Calculated properties

Ba2IrZnN in #123, uniaxial strain ε = -2% along [110] by rev-vdW-DF2 => density of states within about 0.2 eV of the Fermi level 0.481 states/eV per atom, energy relative to the unstrained cell 0.934 meV/atom, uniaxial stress, positive in tension -0.601 GPa
KCdGaTe3 in #1 by PBEsol => formation energy -0.5 eV/atom
ordered Sr2Zn0.5Cd0.5As2 in #8 by vdW-DF2 (remark: doubtful: the gap is so narrow that the bands may be inverted) => hole mass (harmonic mean over directions) 0.153 m_e
Sc4Y3N7 in Immm by HISS => theoretical smallest direct gap 1.788 eV